## 4H-SiC(0001), with one H on each top Si atom, reaction Si-H* + aniline → Si-NHPh* + H2, 0.98 nm² cell, gas at 10 Pa
transition-state theory on rev-vdW-DF2//r²SCAN+rVV10 results
remark: not checked against measurements; on the hexagonally stacked one of this polytype's two terraces
log10 k_des (k_des in s⁻¹) for the gaseous product at 250 °C: 12.2

## F-containing amorphous HfO2 (restructured, HF uptake of 3.3 molecules nm⁻²), removal of one surface atom as HfF4(g), 1.20 nm² cell
HSE06//r²SCAN+rVV10 results
remark: not checked against measurements; a rebuilt layer, which a real surface needn't reach; an upper bound; one patch of a glass that a learned potential made
ΔE_removal at the most favorable site found, with any ligands drawn from the surface: 3.28 eV